formula  symmetry  method  minimum first-shell coordination distance d_min of Al [angstrom]  maximum distance from Al to its first-shell neighbors [angstrom]
ZnGaAlS₂O₂  C2  HSE06 hybrid DFT  1.776  1.776
Ga₂AlTe₃  C2/m  r²SCAN+D3(BJ)  2.463  2.651